First-principles data

Within vdW-DF3-opt1, the (100) face of InTl4Br5 in I4/m (15.5 Å thin film) (remark: doubtful: it includes the strain energy of another functional's geometry) is found to have a surface energy γ of 0.20 J/m².

Within HISS, the (101) face of CoTi4Ge3 in I4/mcm (11.0 Å thin film) (remark: doubtful: it includes the strain energy of another functional's geometry) is found to have a surface energy γ of 1.97 J/m².

Within EAM (force field), the (001) face of Pd4Pt5 in Immm (17.5 Å thin film) is found to have a surface energy γ of 2.14 J/m².

The (010) face of Sn2Pd2La in C2/m (13.6 Å thin film) was studied in PET-OMat-S (machine-learned potential), where its surface energy γ equals 1.02 J/m².

The (110) face of Ru2Mo in C2/m (5.2 Å thin film) was studied in r²SCAN, where its surface energy γ equals 3.12 J/m².

The (11-20) surface of Sr2CdO3 in P-3m1 (10.6 Å film) was studied in GGA-PBEsol, where its surface energy γ equals 1.11 J/m².

Within SevenNet-l3i5 (machine-learned potential), the (11-20) face of scandium monotelluride in P6_3/mmc (6.1 Å thin film) is found to have a surface energy γ of 0.54 J/m².

The (110) face of Au3Pd2La3 in Cmcm (7.7 Å thin film) was studied in WC (remark: doubtful: it includes the strain energy of another functional's geometry), where its surface energy γ equals 1.39 J/m².

Within PET-OMat-S (machine-learned potential), the (100) face of Ta2TiHfGe2 in I4mm (3.8 Å thin film) is found to have a surface energy γ of 2.03 J/m².

The (111) face of ordered W0.5Mo0.5 in Fd-3m (3.6 Å thin film) was studied in HSE (remark: doubtful: it includes the strain energy of another functional's geometry), where its surface energy γ equals 3.85 J/m².

Within DFT-LDA, the (10-10) face of titanium orthosilicate in P6_3mc (4.8 Å thin film) (remark: doubtful: it includes the strain energy of another functional's geometry) is found to have a surface energy γ of 1.38 J/m².

Within r²SCAN, the (001) surface of Pd6Au2Ag in C2/m (7.9 Å film) is found to have a surface energy γ of 1.78 J/m².

Within GGA-PBEsol, the (10-10) face of Ga3Pd2PtMg3 in P-62m (12.0 Å thin film) is found to have a surface energy γ of 1.33 J/m².

Within HSE, the (001) face of scheelite-type BiLiF4 (8.4 Å thin film) is found to have a surface energy γ of 0.50 J/m².

Within SevenNet-l3i5 (machine-learned potential), the (11-20) face of Pd3Fe in R-3m (5.4 Å thin film) is found to have a surface energy γ of 1.26 J/m².

Within DFT-LDA, the (11-20) surface of Cd3Zn2SeTe4 in R3m (4.4 Å film) (remark: doubtful: it includes the strain energy of another functional's geometry) is found to have a surface energy γ of 0.31 J/m².

The (001) surface of Ta2V2C3 in C2/m (5.0 Å film) was studied in r²SCAN+SOC (remark: doubtful: it includes the strain energy of another functional's geometry), where its surface energy γ equals 2.42 J/m².

The (110) face of InPtY2 in P4/mmm (12.5 Å thin film) was studied in r²SCAN, where its surface energy γ equals 0.99 J/m².

The (010) face of Sc6PAs5 in C2/m (11.4 Å thin film) was studied in HISS (remark: doubtful: it includes the strain energy of another functional's geometry), where its surface energy γ equals 1.50 J/m².

The (10-10) face of Zn2Cu7 in P-62m (18.0 Å thin film) was studied in DFT-LDA (remark: doubtful: it includes the strain energy of another functional's geometry), where its surface energy γ equals 1.68 J/m².

Within GGA-PBEsol, the (11-20) face of IrCsS2 in P6_3/mmc (9.4 Å thin film) is found to have a surface energy γ of 0.74 J/m².

Within HSE, the (001) face of Al2NiSc in Cmcm (16.6 Å thin film) (remark: doubtful: it includes the strain energy of another functional's geometry) is found to have a surface energy γ of 2.10 J/m².

Within SevenNet-l3i5 (machine-learned potential), the (110) surface of Zr3Mn2Zn in P4/mmm (4.5 Å film) is found to have a surface energy γ of 1.29 J/m².

Within GGA-PBEsol, the (10-10) surface of Mg3La3Ir2Au in P-62m (6.5 Å film) is found to have a surface energy γ of 1.07 J/m².